Simulation summary

We ran DFT-LDA on ZrO2 doped with 12.5% Ta (cation-site basis) in the polar orthorhombic Pca2_1 phase, with 3.12% cation vacancies (cation-site basis) as charge compensation (fully relaxed, single Zr27Ta4O64 SQS) (remark: not checked against measurements) and found that its Hill bulk modulus is 208 GPa and its Hill shear modulus is 102 GPa.